| Compound | Space group | Theory | Shear modulus (Hill average) [GPa] | Young's modulus (Hill average) [GPa] | Elastic constant C11 [GPa] | Elastic constant C12 [GPa] | Elastic constant C13 [GPa] |
|---|---|---|---|---|---|---|---|
| trigonal Ba2GeTe3 | P-3m1, trigonal | r2SCAN | 20.22 | 51.44 | 60.95 | 18.52 | 30.35 |